a free-standing (101) slab of tetragonal (P42/nmc) Hf0.5Zr0.5O2 with 5 cation layers (orientation given in the axes of a 3.6 × 3.6 × 5.2 Å cell, Hf planes alternating with Zr planes, 4 H2O per surface, in-plane cell area 45 Å²) was studied in one-shot HSE06 on r²SCAN+rVV10 orbitals and geometries (remark: not checked against measurements; it may have no barrier to the lower form; sensitive to the arrangement of H; only metastable; the k-mesh can miss a band edge), where its electron affinity χ referenced to the bulk CBM on the side with the higher vacuum level equals 0.47 eV and its bulk-referenced electron affinity (lower-vacuum-level side) equals 0.44 eV.